{"formula": "BeV2O6", "sg": "C2", "xc": "at 0 K, r2SCAN", "maximum clamped Pockels coefficient r^S [pm/V]": 1.71, "maximum clamped electro-optic figure of merit n³r [pm/V]": 14.0, "highest ratio of constant-strain n³r to relative permittivity along the field [pm/V]": 0.93}